Formula  Space group  System  Theory  Remark  Result  measured
S  Pm-3m, #221  -  PBEsol  -  mass density 3.248 g cm⁻³; mean nearest-neighbour (NN) spacing 2.540 Å; lattice constant a 2.540 Å; mean S-site bond distance (CN = 6) 2.540 Å  S (octahedral (orthorhombic), Fddd): density = 2.07 g/cm³ (273 K)
Ta3SbSe16I2  F222, #22  on the lattice of Ta3NbSe16I2  PBEsol  -  average DOS within approximately ±0.4 eV of the Fermi level 0.313 states/eV per atom  -
TaWMo2C4  P-6m2  -  WC  -  formation enthalpy -0.1 eV atom⁻¹  -
Mg2HfTiO6  Fm-3m  -  r2SCAN  doubtful  directional harmonic mean hole mass ⟨1/mh*⟩⁻¹ 1.468 m_0  -
GeSiO4  P321, #150  +2% uniaxial strain along [0001], other dimensions held  PBEsol  -  ΔE vs. the undeformed cell 3.872 meV/atom; stress along the uniaxial loading direction (positive for tension) 3.921 GPa  -
CaRbBr2I  Pmma, #51  +2.4% uniaxial strain along [001]  PBE  -  mean atomic volume 41 Å^3/atom  -
Ga2TeS  P4/mmm, #123  -  PET-OMat-S (machine-learned potential)  -  mean atomic volume 23 Å^3/atom  -
GaScGeSiO7  P1, #1  -3% biaxial strain in the (001) plane, other dimensions held  r²SCAN+D3(BJ)-ATM  -  directional harmonic mean hole mass ⟨1/mh*⟩⁻¹ 1.692 m_0  -